hexagonal Nb₂RhAl₃ (space group #194) by HSE12 -> density of states within about 0.4 eV of the Fermi level 0.426 states/eV per atom
tetragonal InP (space group #136), (100) surface, 10.8 Å thick layer by HSE06 -> electron affinity 3.85 eV [experiment: InP (F-43m): electron affinity = 4.3 eV ((100) face, cleaned and annealed surface, UV photoemission)]
monoclinic Ti₂TeSe₆ (space group #12) by MS-B86bl (remark: doubtful: the gap is so narrow that the bands may be crossed or inverted) -> calculated smallest direct gap 0.316 eV
tetragonal FeRh₂S₄ (space group #141), bromine incorporated on the sulfur sublattice, 1 of 16 replaced by PBEsol (remark: doubtful: the run may have ended in a false, metastable or unconverged electronic or spin state) -> spin polarisation near the Fermi level -8.67 %
monoclinic WGeAs (space group #12), (010) surface, 6.5 Å thick layer by PBEsol -> work function 4.83 eV
monoclinic Mo₃VS₆Se₂ (space group #8), neutral molybdenum vacancy defect (next to 2 S and 4 Se), 24 atoms/cell by LDA (remark: doubtful: the cell, or its vacuum, may be too small for this result) -> density of states within about 0.4 eV of the Fermi level 0.439 states/eV per atom
tetragonal SiGe₃S₈ (space group #121) by MACE-MPA-0+D3(BJ) (machine-learned potential) -> bulk modulus 21 GPa
PdSeO₃, 2D sheet by HSE06 -> calculated widest gap near the Fermi level 2.247 eV, calculated gap between filled and empty levels 2.247 eV